DFT results

HSE06 (partly with r2SCAN force constants) + T-matrix and Boltzmann transport gives chromium at the carbon position in 4H-silicon carbide (4H polytype, quasi-cubic (k) C site, charge +1, 3 unpaired electrons, Cr relaxed off the site, like an interstitial beside a vacancy, no free-carrier scattering, 1e20 defects/cm³) (remark: the same calculation in r2SCAN missed its lab check on dopants that give free carriers; the defect's scattering is probably a little low; leaves out scattering by the defect's spin or reorientation; from a small supercell, whose images affect the defect strongly) a κ<sub>L</sub> (⊥ c, 300 K) of 162 W/(m K) and a lattice thermal conductivity along the c axis at 300 K of 152 W/(m K).
PBEsol (partly with r2SCAN force constants) + T-matrix and Boltzmann transport gives P on O's site in ZnInGaO4 (R3m) (ordered model, (3 Ga + 1 Zn)-coordinated O site, charge +1, P relaxed off the site, no free-carrier scattering, 1e20 defects/cm³, averaged over directions) (remark: the same calculation in r2SCAN missed its lab check on dopants that give free carriers; the defect's scattering is probably a little low; the real, disordered material conducts heat much less well) a κ<sub>L</sub> (300 K, defect IFC perturbation only) of 17.7 W/(m K).
PBEsol (partly with r2SCAN force constants) + T-matrix and Boltzmann transport predicts that hydrogen at the oxygen position in sapphire (alumina) (charge -1, H relaxed off the site, like an interstitial beside a vacancy, no free-carrier scattering, 1e20 defects/cm³) (remark: the same calculation in r2SCAN missed its lab check on dopants that give free carriers; the defect's scattering is probably a little low) has a κ<sub>L</sub> (⊥ c, 300 K) of 27.9 W/(m K) and a lattice thermal conductivity along the c axis at 300 K of 28.0 W/(m K).